r²SCAN+rVV10 gives TlAuPuTe3 (Cmcm) a density of states effective mass for electrons of 12 m_e, an effective density of states for electrons at T = 300 K of 1e+21 per cm³, a CB1–CB2 separation within the CBM spin channel of 0.00 eV, a hole effective mass mh* of 1.3 m_e, a mdh* of 2.6 m_e and an effective density of states in the valence band at 300 K of 1e+20 per cm³.
r²SCAN+rVV10 predicts that C28H24CoN6O8 (P-1) has a density of states effective mass for electrons of 6.6 m_e, an effective density of states for electrons at T = 300 K of 4.2e+20 per cm³, a CB1–CB2 separation within the CBM spin channel of 0.03 eV, a separation between the spin-up and spin-down conduction band minima of 0.09 eV, a mdh* of 12 m_e and an effective density of states in the valence band at 300 K of 9.9e+20 per cm³.
r²SCAN+rVV10 predicts that K2BaCeSe4 (P2/m) has a density of states effective mass for electrons of 21 m_e, an effective density of states for electrons at T = 300 K of 2.5e+21 per cm³, a splitting between the lowest and second-lowest conduction bands of 0.00 eV, a hole effective mass mh* of 1.2 m_e, a mdh* of 1.3 m_e and an effective density of states in the valence band at 300 K of 3.5e+19 per cm³.
r²SCAN+U predicts that K2MnO4 (Pnma) has a density of states effective mass for electrons of 2.6 m_e, an effective density of states for electrons at T = 300 K of 1e+20 per cm³, a CB1–CB2 separation within the CBM spin channel of 0.00 eV, a separation between the spin-up and spin-down conduction band minima of 0.92 eV, a hole effective mass mh* of 5.1 m_e and a mdh* of 3.5 m_e.
DFT-r2SCAN predicts that KEr(SeO4)2 (P-3) has a density of states effective mass for electrons of 0.60 m_e, an effective density of states for electrons at T = 300 K of 1.2e+19 per cm³, a splitting between the lowest and second-lowest conduction bands of 1.31 eV, a hole effective mass mh* of 11 m_e, a mdh* of 15 m_e and an effective density of states in the valence band at 300 K of 1.4e+21 per cm³.
r²SCAN+rVV10 gives C24H24Cl2CuN8O10 (P-1) a density of states effective mass for electrons of 15 m_e, an effective density of states for electrons at T = 300 K of 1.4e+21 per cm³, a CB1–CB2 separation within the CBM spin channel of 0.69 eV, a separation between the spin-up and spin-down conduction band minima of 0.65 eV, a mdh* of 15 m_e and an effective density of states in the valence band at 300 K of 1.4e+21 per cm³.
DFT-r2SCAN predicts that YBi2O4Cl (P4/mmm) has a density of states effective mass for electrons of 0.30 m_e, an effective density of states for electrons at T = 300 K of 4.1e+18 per cm³, a splitting between the lowest and second-lowest conduction bands of 2.28 eV, a hole effective mass mh* of 1.1 m_e, a mdh* of 2.0 m_e and an effective density of states in the valence band at 300 K of 7e+19 per cm³.
r²SCAN+U predicts that CsVHP3O10 (C2/c) has a density of states effective mass for electrons of 15 m_e, an effective density of states for electrons at T = 300 K of 1.5e+21 per cm³, a CB1–CB2 separation within the CBM spin channel of 1.25 eV, a hole effective mass mh* of 24 m_e, a mdh* of 14 m_e and an effective density of states in the valence band at 300 K of 1.4e+21 per cm³.
r²SCAN+U predicts that Sr3YCoO6 (R-3c) has a density of states effective mass for electrons of 19 m_e, an effective density of states for electrons at T = 300 K of 2e+21 per cm³, a splitting between the lowest and second-lowest conduction bands of 0.00 eV, a hole effective mass mh* of 2.8 m_e, a mdh* of 2.6 m_e and an effective density of states in the valence band at 300 K of 1e+20 per cm³.
DFT-r2SCAN predicts that KHg2RhF8 (P2/m) has a density of states effective mass for electrons of 0.73 m_e, an effective density of states for electrons at T = 300 K of 1.6e+19 per cm³, a splitting between the lowest and second-lowest conduction bands of 1.41 eV, a hole effective mass mh* of 10 m_e, a mdh* of 14 m_e and an effective density of states in the valence band at 300 K of 1.3e+21 per cm³.
DFT-r2SCAN predicts that Pb3O4 (P42/mbc) has a density of states effective mass for electrons of 0.40 m_e, an effective density of states for electrons at T = 300 K of 6.4e+18 per cm³, a splitting between the lowest and second-lowest conduction bands of 0.97 eV, a hole effective mass mh* of 1.7 m_e, a mdh* of 3.2 m_e and an effective density of states in the valence band at 300 K of 1.4e+20 per cm³.
r²SCAN+U gives YNi(SO4)(OH)3 (Pnma) a density of states effective mass for electrons of 26 m_e, an effective density of states for electrons at T = 300 K of 3.4e+21 per cm³, a CB1–CB2 separation within the CBM spin channel of 0.00 eV, a hole effective mass mh* of 10 m_e, a mdh* of 11 m_e and an effective density of states in the valence band at 300 K of 9e+20 per cm³.
r²SCAN+rVV10 predicts that LaCuPCl (R-3m) has a density of states effective mass for electrons of 1.8 m_e, an effective density of states for electrons at T = 300 K of 6e+19 per cm³, a splitting between the lowest and second-lowest conduction bands of 0.67 eV, a hole effective mass mh* of 3.6 m_e, a mdh* of 5.5 m_e and an effective density of states in the valence band at 300 K of 3.2e+20 per cm³.
r²SCAN+rVV10 gives RbInPo2 (I4/mcm) a density of states effective mass for electrons of 0.26 m_e, an effective density of states for electrons at T = 300 K of 3.3e+18 per cm³, a splitting between the lowest and second-lowest conduction bands of 1.73 eV, a hole effective mass mh* of 0.73 m_e, a mdh* of 2.0 m_e and an effective density of states in the valence band at 300 K of 7.3e+19 per cm³.
DFT-r2SCAN gives Sr4N2HBr (R-3m) a density of states effective mass for electrons of 2.2 m_e, an effective density of states for electrons at T = 300 K of 8e+19 per cm³, a splitting between the lowest and second-lowest conduction bands of 0.13 eV, a hole effective mass mh* of 17 m_e, a mdh* of 28 m_e and an effective density of states in the valence band at 300 K of 3.8e+21 per cm³.
r²SCAN+rVV10 gives Rb2KGaAs2 (Ibam) a density of states effective mass for electrons of 0.16 m_e, an effective density of states for electrons at T = 300 K of 1.6e+18 per cm³, a splitting between the lowest and second-lowest conduction bands of 0.99 eV, a hole effective mass mh* of 1.4 m_e, a mdh* of 2.3 m_e and an effective density of states in the valence band at 300 K of 8.7e+19 per cm³.
r²SCAN+rVV10 gives BaCdSiSe4 (Ama2) a density of states effective mass for electrons of 0.51 m_e, an effective density of states for electrons at T = 300 K of 9.1e+18 per cm³, a splitting between the lowest and second-lowest conduction bands of 0.74 eV, a hole effective mass mh* of 0.85 m_e, a mdh* of 1.1 m_e and an effective density of states in the valence band at 300 K of 2.7e+19 per cm³.
DFT-r2SCAN gives Na2Be2Si3O9 (Pnma) a density of states effective mass for electrons of 0.51 m_e, an effective density of states for electrons at T = 300 K of 9.3e+18 per cm³, a splitting between the lowest and second-lowest conduction bands of 1.03 eV, a hole effective mass mh* of 4.6 m_e, a mdh* of 4.1 m_e and an effective density of states in the valence band at 300 K of 2.1e+20 per cm³.
r²SCAN+rVV10 gives TaBr5 (C2/m) a density of states effective mass for electrons of 5.9 m_e, an effective density of states for electrons at T = 300 K of 3.6e+20 per cm³, a splitting between the lowest and second-lowest conduction bands of 0.00 eV, a hole effective mass mh* of 4.1 m_e, a mdh* of 3.8 m_e and an effective density of states in the valence band at 300 K of 1.9e+20 per cm³.
DFT-r2SCAN gives CaCuN (C2/c) a density of states effective mass for electrons of 0.45 m_e, an effective density of states for electrons at T = 300 K of 7.5e+18 per cm³, a splitting between the lowest and second-lowest conduction bands of 0.19 eV, a hole effective mass mh* of 0.61 m_e, a mdh* of 1.2 m_e and an effective density of states in the valence band at 300 K of 3.2e+19 per cm³.
DFT-r2SCAN predicts that Mg2InNbN4 (Pmn21) has a density of states effective mass for electrons of 1.6 m_e, an effective density of states for electrons at T = 300 K of 4.9e+19 per cm³, a splitting between the lowest and second-lowest conduction bands of 0.96 eV, a hole effective mass mh* of 2.9 m_e, a mdh* of 5.9 m_e and an effective density of states in the valence band at 300 K of 3.6e+20 per cm³.
DFT-r2SCAN predicts that Cs2AgF8 (C2/m) has a density of states effective mass for electrons of 4.2 m_e, an effective density of states for electrons at T = 300 K of 2.1e+20 per cm³, a CB1–CB2 separation within the CBM spin channel of 0.10 eV, a separation between the spin-up and spin-down conduction band minima of 0.08 eV, a hole effective mass mh* of 3.0 m_e and a mdh* of 4.5 m_e.
r²SCAN+rVV10 predicts that BeBrCl (Ima2) has a density of states effective mass for electrons of 0.57 m_e, an effective density of states for electrons at T = 300 K of 1.1e+19 per cm³, a splitting between the lowest and second-lowest conduction bands of 0.16 eV, a hole effective mass mh* of 6.2 m_e, a mdh* of 7.8 m_e and an effective density of states in the valence band at 300 K of 5.4e+20 per cm³.
r²SCAN+rVV10 gives RbTlAgCl6 (C2) a density of states effective mass for electrons of 8.7 m_e, an effective density of states for electrons at T = 300 K of 6.4e+20 per cm³, a CB1–CB2 separation within the CBM spin channel of 1.29 eV, a hole effective mass mh* of 29 m_e, a mdh* of 16 m_e and an effective density of states in the valence band at 300 K of 1.5e+21 per cm³.
DFT-r2SCAN gives CsMgH3 (R-3m) a density of states effective mass for electrons of 0.40 m_e, an effective density of states for electrons at T = 300 K of 6.4e+18 per cm³, a splitting between the lowest and second-lowest conduction bands of 1.51 eV, a hole effective mass mh* of 1.3 m_e, a mdh* of 3.4 m_e and an effective density of states in the valence band at 300 K of 1.6e+20 per cm³.
DFT-r2SCAN predicts that K2Mo2O7 (C2/m) has a density of states effective mass for electrons of 13 m_e, an effective density of states for electrons at T = 300 K of 1.2e+21 per cm³, a splitting between the lowest and second-lowest conduction bands of 0.00 eV, a hole effective mass mh* of 17 m_e, a mdh* of 13 m_e and an effective density of states in the valence band at 300 K of 1.2e+21 per cm³.
r²SCAN+rVV10 gives AgUI6 (P-31m) a density of states effective mass for electrons of 4.0 m_e, an effective density of states for electrons at T = 300 K of 2e+20 per cm³, a CB1–CB2 separation within the CBM spin channel of 0.00 eV, a hole effective mass mh* of 2.0 m_e, a mdh* of 3.8 m_e and an effective density of states in the valence band at 300 K of 1.9e+20 per cm³.
DFT-r2SCAN gives CaY4Si3O13 (P63) a density of states effective mass for electrons of 4.9 m_e, an effective density of states for electrons at T = 300 K of 2.7e+20 per cm³, a splitting between the lowest and second-lowest conduction bands of 0.00 eV, a hole effective mass mh* of 3.2 m_e, a mdh* of 6.3 m_e and an effective density of states in the valence band at 300 K of 4e+20 per cm³.
DFT-r2SCAN predicts that Sr2InVO6 (Fm-3m) has a density of states effective mass for electrons of 5.9 m_e, an effective density of states for electrons at T = 300 K of 3.6e+20 per cm³, a splitting between the lowest and second-lowest conduction bands of 0.30 eV, a hole effective mass mh* of 2.0 m_e, a mdh* of 5.6 m_e and an effective density of states in the valence band at 300 K of 3.3e+20 per cm³.
DFT-r2SCAN predicts that zinc blende MnSe has a density of states effective mass for electrons of 1.2 m_e, an effective density of states for electrons at T = 300 K of 3.5e+19 per cm³, a CB1–CB2 separation within the CBM spin channel of 0.45 eV, a hole effective mass mh* of 4.3 m_e, a mdh* of 9.2 m_e and an effective density of states in the valence band at 300 K of 7e+20 per cm³.
r²SCAN+rVV10 gives C9H6N12S4Zn4 (R3m) a density of states effective mass for electrons of 3.9 m_e, an effective density of states for electrons at T = 300 K of 2e+20 per cm³, a splitting between the lowest and second-lowest conduction bands of 0.00 eV, a hole effective mass mh* of 4.9 m_e, a mdh* of 4.1 m_e and an effective density of states in the valence band at 300 K of 2.1e+20 per cm³.
r²SCAN+rVV10 predicts that C8H4N8Tl2 (C2/c) has a density of states effective mass for electrons of 5.3 m_e, an effective density of states for electrons at T = 300 K of 3.1e+20 per cm³, a splitting between the lowest and second-lowest conduction bands of 0.00 eV, a hole effective mass mh* of 4.6 m_e, a mdh* of 7.0 m_e and an effective density of states in the valence band at 300 K of 4.6e+20 per cm³.